DFT results

a thermal average over PBEsol's bands (fitted to HSE06's) run on LaZnPO (P4/nmm, #129) finished: conduction-band conductivity mass m*σ based on HSE06 band energies = 0.272 m_e